Calculated properties

Calculations on LaGdCd6 (space group P-6m2) with HSE (remark: doubtful: it includes the strain energy of another functional's geometry) yield an energy of mixing from GdCd3 and LaCd3 in the P63/mmc structure of 6.600 meV/atom.